Computed values

Compound  Space group  Case  Functional  Remark  Result
alpha-quartz SiO2  -  arsenic–phosphorus complex (As_Si–P_Si), charge +1, spin 1/2, about C1 symmetry, nucleus: O with 1 Si at 1.64 Å and 1 As at 1.72 Å, 1.72 Å from the atom with the most spin  r2SCAN on HSE06 geometries  this charge is never the stable one  eQV_zz/h at the ¹⁷O nucleus -8.08 MHz; spin density integrated over the atom's Voronoi cell 0.041 electrons
NbP  I41md  free-standing 0.44 nm thick (112) film, 4 atomic layers, unlike faces with the top one Nb-terminated, 300 K, current along [1-10]  PBEsol + non-self-consistent spin-orbit coupling on rescaled r2SCAN geometries  not checked against measurements; very sensitive to the Fermi level  width-normalized ballistic conductance at ΔE_F = -0.2 eV 2.53 G₀/nm; width-normalized ballistic conductance at ΔE_F = -0.1 eV 1.55 G₀/nm; width-normalized ballistic conductance at ΔE_F = +0.1 eV 1.27 G₀/nm; width-normalized ballistic conductance at ΔE_F = +0.2 eV 2.30 G₀/nm
amorphous InGaZnO4  -  O atom (bonded to 1 In, 2 Ga and 1 Zn; 2.68 Å from the defect) at an O vacancy holding one H (charge +1; as H on metal; the missing O was bonded to 1 In, 1 Ga and 1 Zn; nearest metals Zn at 2.0 Å, Ga at 2.0 Å, In at 2.5 Å, Ga at 2.7 Å and Ga at 3.1 Å)  r2SCAN  not checked against measurements; a learned potential made the glass; without the cell's charged background, about 0.2 eV higher per unit of positive charge; with the core hole its sign may differ  O 1s XPS binding energy shift (initial-state approximation) referenced to the mean of all O sites in the defect-free film -0.03 eV; ΔE_B(O 1s, initial state) with respect to the same site in the defect-free cell 0.18 eV
BCl3(ads) on clean Mo(110)  -  coverage 0.89 per nm², reacted: split into BCl (on Mo) and 2 × Cl (on Mo), 2 B-Cl bonds opened  r2SCAN+rVV10  this method missed its lab check; other products may be lower  energy of reactive adsorption from the gas phase, negative for exothermic adsorption -4.83 eV
monoclinic Ga2O3  -  substitutional nitrogen on the oxygen site, threefold (two tetrahedral Ga neighbors) O site, charge -1  HSE06  -  on-site spring constant k_min of nitrogen in the most compliant direction 4.7 eV/Å²; on-site force constant of N along the intermediate principal axis 33.9 eV/Å²; on-site spring constant k_max of nitrogen in the direction of greatest stiffness 35.5 eV/Å²
a-HfO2 (6.7 OH/nm²)  -  reaction Hf(NMe2)4 → HfC8H24N4(H)* (in which the surface's O-H bond parts, with what it took from the surface in brackets; Hf(NMe2)4 = tetrakis(dimethylamido)hafnium) at a full inhibitor layer of ethanol (bound by EtOH + OH* → C2H5O* + H2O; 5.9 per nm²), 1.19 nm² cell, gas at 10 Pa  transition-state theory on ωB97M-V//r2SCAN+rVV10  not checked against measurements; a product has no bond to the surface, and might desorb; one patch of a glass that a learned potential made; the product can fall back, so it assumes a further step that takes 1 s; with estimated vibrations  log10 of the net turnover frequency in s⁻¹ at 150 °C, neglecting competing reactions -31.3; log10 of the net turnover frequency in s⁻¹ at 250 °C, neglecting competing reactions -29.3; log10 of the net turnover frequency in s⁻¹ at 350 °C, neglecting competing reactions -27.9
diamond cubic Si  Fd-3m  B on Si's site next to interstitial C, charge 0, spin 1/2, about C2v symmetry, nucleus: C with 1 B at 1.47 Å and 2 Si at 1.87 Å, part of the defect and with the most spin  r2SCAN on HSE06 geometries  -  spin density integrated over the atom's Voronoi cell 0.548 electrons
bare W(110) versus methylated amorphous SiO2 (a model of SiOCH), with 2.8 Si-CH3 and 1.4 OH per nm²  -  initial uptake of pentakis(dimethylamido)tantalum after the inhibitor acetic acid (100 Pa; a layer with a one-molecule gap in each cell wherever it stays, which leaves SiOCH with none), precursor at 10 Pa  transition-state theory on optB88-vdW//r2SCAN+rVV10 (no better than guessing on published processes)  r2SCAN+rVV10 missed its lab check on sticking probabilities; first steps on ideal surfaces, not a film's selectivity; one patch of a glass that a learned potential made; the slab may have a lower form; this approach missed its lab check on selectivity; uptake on W(110) is rough  orders of magnitude by which uptake on W(110) is faster than on SiOCH at 150 °C -81.0; orders of magnitude by which uptake on W(110) is faster than on SiOCH at 250 °C -67.4; orders of magnitude by which uptake on W(110) is faster than on SiOCH at 350 °C -58.2
monoclinic ZrO2  P2_1/c, No. 14  substitutional indium on the zirconium site, charge -1, no free-carrier scattering, averaged over directions  r2SCAN + T-matrix and Boltzmann transport  this method missed its lab check on dopants that give free carriers; the defect's scattering is probably a little low; the host's anharmonic force constants fit less well than usual  lattice thermal conductivity at 300 K for a defect concentration of 1 × 10¹⁷ cm⁻³ 10.8 W m⁻¹ K⁻¹; lattice thermal conductivity at 300 K for a defect concentration of 1 × 10¹⁸ cm⁻³ 10.8 W m⁻¹ K⁻¹; phonon thermal conductivity at 300 K and a defect density of 1 × 10¹⁹ cm⁻³ 10.7 W m⁻¹ K⁻¹; κ_L at 300 K with 1 × 10²⁰ defects/cm³ 10.1 W m⁻¹ K⁻¹; 300 K lattice thermal conductivity at a defect density of 1E21 cm-3 7.37 W m⁻¹ K⁻¹
bare Ru(0001)  -  reaction Ru(EtCp)2 → Ru(EtCp)* + EtCp* (Ru(EtCp)2 = bis(ethylcyclopentadienyl)ruthenium), 1.01 nm² cell, gas at 10 Pa  transition-state theory on rev-vdW-DF2//r2SCAN+rVV10  this method missed its lab check on sticking probabilities; a higher saddle may lie on the way; a structure isn't fully relaxed; crowded by its periodic images; the adsorbed molecule has a nearly broken bond; with estimated vibrations  log10 of the net turnover frequency in s⁻¹ at 150 °C, neglecting competing reactions -4.5; log10 of the net turnover frequency in s⁻¹ at 250 °C, neglecting competing reactions -1.1; log10 of the net turnover frequency in s⁻¹ at 350 °C, neglecting competing reactions 1.1; log10 of the net turnover frequency in s⁻¹ at 450 °C, neglecting competing reactions 2.8
Ti  P6_3/mmc, No. 194  in shear on (0001) along [2-1-10], other stresses relaxed  r2SCAN  in r2SCAN the structure is unstable, or nearly so, even before it's strained; sensitive to the electronic smearing  true (Cauchy) shear stress when sheared by 21% 6.04 GPa
CaF2-type CoSi2  -  V_Co-mediated Al_Co diffusion, path: the lowest for long-range travel  RPBE  not checked against measurements  migration energy barrier 2.64 eV